DFT results

According to optB88-vdW, Ga2Pt4TaSc (P-6m2) (at 6 GPa) has a density of states within about 0.2 eV of the Fermi level of 0.448 states/eV per atom.